First-principles data

Ti2Pt3Ga [P4/mmm] / revTPSS (remark: doubtful) / density of states within about 0.2 eV of the Fermi energy: 0.969 states/eV per atom
ordered SrSi1.5Ge0.5O5 [P-1] / PBEsol / cell volume per atom: 11 Å3/atom